First-principles data

Q: What does r2SCAN meta-GGA give for an O atom (bonded to 1 In and 3 Zn; 4.00 Å from the defect) at an O vacancy with one H 4.2 Å away (charge -1; as H on metal; the missing O was bonded to 2 In and 2 Zn; the metals nearest to the vacant site are In at 1.6 Å, Zn at 2.0 Å, Zn at 2.5 Å, In at 3.1 Å and Zn at 3.3 Å) in amorphous In-Zn mixed oxide with a molar In-to-Zn ratio of 1:2 (remark: not checked against measurements; a learned potential made the glass; it may ionize in a larger cell; metals trap two of the electrons, and in HSE06 such forms are almost never as stable as charge +1; without the cell's charged background, about 0.2 eV higher per unit of positive charge; with the core hole its sign may differ)?
A: The O 1s BE shift (initial state only) vs. mean O BE of the defect-free film is 0.01 eV and the defect-induced initial-state shift in the O 1s binding energy of the same atom is 0.14 eV.

Q: What does r2SCAN meta-GGA give for an O atom (bonded to 1 Ga and 2 Zn; 3.78 Å from the defect) at an O vacancy (charge 0; the missing O was bonded to 2 Ga and 1 Zn; nearest metals Zn at 1.5 Å, Ga at 1.6 Å, Ga at 2.5 Å, Zn at 3.0 Å and Ga at 3.3 Å) in amorphous Ga-Zn mixed oxide with a molar Ga-to-Zn ratio of 1:1 (remark: not checked against measurements; a learned potential made the glass; with the core hole its sign may differ)?
A: The O 1s BE shift (initial state only) vs. mean O BE of the defect-free film is -0.54 eV and the defect-induced initial-state shift in the O 1s binding energy of the same atom is -0.14 eV.

Task: estimate the r2SCAN meta-GGA result for an O atom (bonded to 1 In and 2 Ga; 2.63 Å from the defect) at interstitial H (charge +1; as a hydroxyl; nearest metals Ga at 2.4 Å, Zn at 2.5 Å, Ga at 3.2 Å, Ga at 3.3 Å and In at 3.4 Å) in melt-quenched amorphous InGaZnO4 (quench rate 270 K/ps) (remark: not checked against measurements; a learned potential made the glass; without the cell's charged background, about 0.2 eV higher per unit of positive charge; with the core hole its sign may differ).
Answer: O 1s BE shift (initial state only) vs. mean O BE of the defect-free film -0.46 eV and defect-induced initial-state shift in the O 1s binding energy of the same atom -0.10 eV

Task: estimate the r2SCAN meta-GGA result for an O atom (bonded to 4 Zn; 3.41 Å from the defect) at an O vacancy holding one H (charge +1; as H on metal; the missing O was bonded to 2 In and 2 Zn; nearest metals Zn at 2.0 Å, Zn at 2.0 Å, In at 2.2 Å, In at 2.9 Å and Zn at 3.2 Å) in amorphous In-Zn mixed oxide with a molar In-to-Zn ratio of 1:5 (remark: not checked against measurements; a learned potential made the glass; without the cell's charged background, about 0.2 eV higher per unit of positive charge; with the core hole its sign may differ).
Answer: O 1s BE shift (initial state only) vs. mean O BE of the defect-free film 0.18 eV and defect-induced initial-state shift in the O 1s binding energy of the same atom 0.10 eV

Task: estimate the r2SCAN meta-GGA result for an O atom (bonded to 2 Ga and 1 Zn; to 2 Ga without the defect; 2.88 Å from the defect) at an O vacancy holding one H (charge -1; as H on metal; the missing O was bonded to 1 In, 2 Ga and 1 Zn; nearest metals Ga at 1.6 Å, Ga at 1.8 Å, Zn at 2.5 Å, In at 2.8 Å and Ga at 3.3 Å) in amorphous In-Ga-Zn oxide (In:Ga:Zn = 2:3:1) (remark: not checked against measurements; a learned potential made the glass; metals trap two of the electrons, and in HSE06 such forms are almost never as stable as charge +1; without the cell's charged background, about 0.2 eV higher per unit of positive charge; with the core hole its sign may differ).
Answer: O 1s BE shift (initial state only) vs. mean O BE of the defect-free film 0.16 eV and defect-induced initial-state shift in the O 1s binding energy of the same atom 0.10 eV

Q: What does r2SCAN meta-GGA give for an O atom (bonded to 3 Ga; 3.86 Å from the defect) at an O vacancy holding one H (charge +1; as H on metal; the missing O was bonded to 3 Ga; nearest metals Ga at 2.0 Å, Ga at 2.1 Å, Ga at 2.2 Å, In at 3.5 Å and In at 3.7 Å) in amorphous In-Ga mixed oxide with a molar In-to-Ga ratio of 1:5 (remark: not checked against measurements; a learned potential made the glass; without the cell's charged background, about 0.2 eV higher per unit of positive charge; with the core hole its sign may differ)?
A: The O 1s BE shift (initial state only) vs. mean O BE of the defect-free film is 0.81 eV and the defect-induced initial-state shift in the O 1s binding energy of the same atom is 0.04 eV.

Task: estimate the r2SCAN meta-GGA result for an O atom (bonded to 2 In and 2 Zn; 2.76 Å from the defect) at an O vacancy holding two H (charge +2; as one H on metal and a hydroxyl; the missing O was bonded to 2 In and 2 Zn; nearest metals Zn at 2.2 Å, In at 2.2 Å, Zn at 2.3 Å, In at 2.6 Å and In at 2.9 Å) in amorphous In-Zn mixed oxide with a molar In-to-Zn ratio of 2:1 (remark: not checked against measurements; a learned potential made the glass; includes a lasting rearrangement of the glass; without the cell's charged background, about 0.2 eV higher per unit of positive charge; with the core hole its sign may differ).
Answer: O 1s BE shift (initial state only) vs. mean O BE of the defect-free film 0.37 eV and defect-induced initial-state shift in the O 1s binding energy of the same atom 0.42 eV

Task: estimate the r2SCAN meta-GGA result for an O atom (bonded to 2 Ga; 2.83 Å from the defect) at interstitial H (charge -1; as H on metal; nearest metals Ga at 1.5 Å, Ga at 2.7 Å, Ga at 2.8 Å, Ga at 3.2 Å and Zn at 3.4 Å) in amorphous Ga-Zn oxide (Ga:Zn = 5:1) (remark: not checked against measurements; a learned potential made the glass; usually not the lowest form at this charge; without the cell's charged background, about 0.2 eV higher per unit of positive charge; with the core hole its sign may differ).
Answer: O 1s BE shift (initial state only) vs. mean O BE of the defect-free film -0.95 eV and defect-induced initial-state shift in the O 1s binding energy of the same atom 0.03 eV

Task: estimate the r2SCAN meta-GGA result for an O atom (bonded to 4 Zn; 2.77 Å from the defect) at interstitial H (charge -1; as H on metal; nearest metals Zn at 1.6 Å, Zn at 1.7 Å, Zn at 2.8 Å, Zn at 3.1 Å and Zn at 3.2 Å) in amorphous In-Zn mixed oxide with a molar In-to-Zn ratio of 1:3 (remark: not checked against measurements; a learned potential made the glass; usually not the lowest form at this charge; includes a lasting rearrangement of the glass; without the cell's charged background, about 0.2 eV higher per unit of positive charge; with the core hole its sign may differ).
Answer: O 1s BE shift (initial state only) vs. mean O BE of the defect-free film 0.63 eV and defect-induced initial-state shift in the O 1s binding energy of the same atom 0.43 eV

Task: estimate the r2SCAN meta-GGA result for an O atom (bonded to 3 In and 1 Zn; 2.72 Å from the defect) at an O vacancy holding one H (charge +1; as H on metal; the missing O was bonded to 3 In and 1 Zn; nearest metals In at 1.8 Å, Zn at 2.0 Å, In at 2.2 Å, Ga at 3.5 Å and Zn at 3.7 Å) in amorphous InGaZnO_x (In/Ga/Zn molar ratio 2/1/2) (remark: not checked against measurements; a learned potential made the glass; includes a lasting rearrangement of the glass; without the cell's charged background, about 0.2 eV higher per unit of positive charge; with the core hole its sign may differ).
Answer: O 1s BE shift (initial state only) vs. mean O BE of the defect-free film -0.20 eV and defect-induced initial-state shift in the O 1s binding energy of the same atom 0.15 eV

Q: What does r2SCAN meta-GGA give for an O atom (bonded to 3 Ga; 3.02 Å from the defect) at an O vacancy (charge +2; the missing O was bonded to 1 In and 2 Ga; nearest metals Ga at 2.1 Å, Ga at 2.3 Å, In at 3.2 Å, In at 3.4 Å and Ga at 3.5 Å) in amorphous InGaZnO_x (In/Ga/Zn molar ratio 1/2/1) (remark: not checked against measurements; a learned potential made the glass; the structure isn't a minimum in HSE06; includes a lasting rearrangement of the glass; without the cell's charged background, about 0.2 eV higher per unit of positive charge; with the core hole its sign may differ)?
A: The O 1s BE shift (initial state only) vs. mean O BE of the defect-free film is 0.39 eV and the defect-induced initial-state shift in the O 1s binding energy of the same atom is 0.43 eV.

Task: estimate the r2SCAN meta-GGA result for an O atom (bonded to 1 In, 1 Ga and 1 Zn; 2.66 Å from the defect) at an O vacancy with one H 4.3 Å away (charge -1; as H on metal; the missing O was bonded to 2 In and 2 Zn; the metals nearest to the vacant site are In at 1.7 Å, Zn at 1.9 Å, Zn at 2.0 Å, Zn at 2.6 Å and Zn at 3.3 Å) in amorphous InGaZnO_x (In/Ga/Zn molar ratio 1/1/2) (remark: not checked against measurements; a learned potential made the glass; it may ionize in a larger cell; metals trap two of the electrons, and in HSE06 such forms are almost never as stable as charge +1; includes a lasting rearrangement of the glass; without the cell's charged background, about 0.2 eV higher per unit of positive charge; with the core hole its sign may differ).
Answer: O 1s BE shift (initial state only) vs. mean O BE of the defect-free film 0.31 eV and defect-induced initial-state shift in the O 1s binding energy of the same atom -0.05 eV